First-principles data

Q: What does r²SCAN give for tungsten substituting for zirconium (site 3 of 3) in HfZr<sub>5</sub>P<sub>6</sub> (C2/m) (1 of 15 replaced)?
A: The substitution energy E<sub>sub</sub> is 3.9 eV.

Q: What does r²SCAN give for sulfur substituting for oxygen (next to 1 Hf and 1 Zr) in Ba<sub>3</sub>Hf<sub>2</sub>ZrO<sub>9</sub> (P-3m1) (1 of 18 replaced) (remark: doubtful)?
A: The substitution energy E<sub>sub</sub> is 3.7 eV.

Task: estimate the r²SCAN result for chlorine substituting for fluorine (5-fold site) in Rb<sub>2</sub>CuF<sub>5</sub> (P4/mmm) (1 of 20 replaced).
Answer: substitution energy E<sub>sub</sub> 2.3 eV

Q: What does HSE give for In substituting for Mg in MgZnSi2P4 (I-4) (1 in 5) (remark: doubtful: it includes the strain energy of another functional's geometry)?
A: The substitution energy E<sub>sub</sub> is 1.9 eV.

Q: What does HSE give for tellurium substituting for tungsten in scheelite SrWO<sub>4</sub> (I4<sub>1</sub>/a) (1 of 10 replaced) (remark: doubtful: two programs disagree under PBEsol)?
A: The substitution energy E<sub>sub</sub> is 5.6 eV.

Task: estimate the HSE result for lead substituting for indium (next to 2 As and 2 Sb) in In<sub>3</sub>Al<sub>3</sub>As<sub>4</sub>Sb<sub>2</sub> (Cm) (1 of 9 replaced) (remark: doubtful: it includes the strain energy of another functional's geometry).
Answer: substitution energy E<sub>sub</sub> 1.5 eV

Task: estimate the HSE result for Rh substituting for Mo in A15 Mo3Ge (Pm-3n) (1 in 24).
Answer: substitution energy E<sub>sub</sub> 0.6 eV

Task: estimate the PET-OMat-S (machine-learned potential) result for cobalt substituting for rhodium in NbRhNi<sub>4</sub> (F-43m) (1 of 4 replaced).
Answer: substitution energy E<sub>sub</sub> 0.7 eV